Computed values

revTPSS predicts that KLaSn2O6 (#123) (P = 10 GPa) has a theoretical band gap Eg of 2.1 eV.
GGA-PBEsol gives TaCo2Al (#123) (antiferromagnetic order between adjacent (110) planes) a theoretical band gap Eg of 0.0 eV.
HSE predicts that GeTi3O8 (#5) has a theoretical band gap Eg of 5.2 eV.
revPBE+D3(BJ) predicts that Cu2GaBS4 (#82) has a theoretical band gap Eg of 1.8 eV.
r²SCAN gives HfMnCo (#74) (remark: not the ground state) a theoretical band gap Eg of 0.0 eV.
HSE06@PBE predicts that cubic perovskite magnesium metastannate has a theoretical band gap Eg of 2.5 eV. When MgSnO3 (phase not stated) is measured, the optical gap is 3.38 eV (film, direct allowed, spray-deposited from 1:1 Mg:Sn solution, annealed at 500 C, Tauc plot).
PBE0@PBE predicts that rock-salt NaCl (Fm-3m) (on the lattice of AgCl) has a theoretical band gap Eg of 7.4 eV. In experiments on unstrained NaCl (NaCl structure, Fm-3m), the band gap is 8.5 eV (approximate value).
GW (G0W0@PBE) predicts that ordered Si0.125Ge0.875 (#215) has a theoretical band gap Eg of 0.8 eV.
HSEsol gives BiSb3Se3Te3 (#160) (-0.75% (001) biaxial strain) a theoretical band gap Eg of 0.2 eV.
GGA-PBEsol predicts that FeAu7 (#139) (ε_[110] = -1%, uniaxial) has a theoretical band gap Eg of 0.0 eV.
LDA gives TiVGe4 (#22) (ε_[010] = +2%, uniaxial) a theoretical band gap Eg of 0.0 eV.
GW (G0W0@PBE) gives AuScZr2O6 (Pmm2) a theoretical band gap Eg of 2.7 eV.